Formula & Space group & System & experiment & Theory & Remark & Result \\
\hline
In2PSb & R3m, rhombohedral & - & - & PET-OMat-S (machine-learned potential) & - & enthalpy of formation -0.12 eV per atom \\
Hg2SeTe & P3m1, trigonal & (11-20)-oriented surface, 4.4 Å thick & - & PET-OMat-S (machine-learned potential) & - & surface energy 0.05 J/m^2 \\
PdCo3Si8 & Cmmm, orthorhombic & - & - & PBE & - & average DOS within approximately ±0.4 eV of the Fermi level 0.262 states/eV per atom \\
LaY & R-3m, rhombohedral & (10-10)-oriented surface, 4.2 Å thick & - & PET-OMat-S (machine-learned potential) & - & surface energy 0.89 J/m^2 \\
fluorite-type CoSi2 & Fm-3m & (110) surface, 7.5 Å film & - & r2SCAN & - & calculated energy band gap 0.00 eV \\
CoNi2Si6 & C2/m, monoclinic & neutral silicon-on-cobalt antisite, cell size N_atoms = 36 & - & PBEsol & - & average DOS within approximately ±0.4 eV of the Fermi level 0.275 states/eV per atom \\
Cu3AsSe4 & I-42m, tetragonal & - & a = 5.57, c = 10.957 Å (298 K) & PBEsol & - & cell parameter a 5.538 Å; unit-cell edge length c 10.99 Å \\
AlSb (aluminum antimonide) & P3m1, trigonal & neutral antimony monovacancy, -0.75% biaxial strain in the (0001) plane, 36-atom supercell & undoped AlSb (cubic, F-43m): band gap 1.62 eV (298 K) & HSEsol & doubtful: the step to a band edge, which was taken from another method's bands, may not hold here & calculated widest band gap in the vicinity of the Fermi level 0.514 eV; calculated energy gap between occupied and unoccupied states 0.000 eV \\